Computed values

PBEsol ΔSCF on r2SCAN+rVV10 geometries gives a surface O atom (bonded to 2 Hf, and to Hf of the adsorbate; accepting an H bond from O; 0.3 Å below the adsorbate-free surface's top heavy atom) beside intact adsorbed Hf(NMe2)4 on aminated monoclinic HfO2(001), with 3.8 bridging NH2 and 3.8 bridging OH per nm² (coverage 0.95 per nm²) (remark: its lab check passed, but had no case like this; the surface is metastable, as it has a lower form; at best metastable, as a reacted form is lower) a core-level O 1s binding energy (from the vacuum level of the adsorbate-free surface, calibrated to one measured line) of 534.87 eV and a core-level O 1s binding-energy shift (relative to the substrate's own line) of 0.06 eV.

r2SCAN ΔSCF on r2SCAN+rVV10 geometries predicts that a surface O atom (bonded to Si, and to Sn of the adsorbate; 0.3 Å below the adsorbate-free surface's top heavy atom) beside the adsorbed product of the step O-SnCl* + Sb(SiMe3)3 → O-Sn(Sb(SiMe3)2)* + SiMe3Cl (earlier: SnCl2 binds at O-H and loses Cl as HCl) on α-cristobalite SiO2(101) with 4.9 single silanols per nm² (coverage 0.61 per nm²) (remark: its lab check passed, but had no case like this; the product may have lower forms; less sure, as electrons probably drifted into a level that the hole pulls down) has a core-level O 1s binding energy (from the vacuum level of the adsorbate-free surface, calibrated to one measured line) of 535.92 eV, a core-level O 1s binding-energy shift (relative to the substrate's own line) of -2.05 eV and a final-state (screening) part of the O 1s shift (relative to the substrate's own line) of -0.94 eV.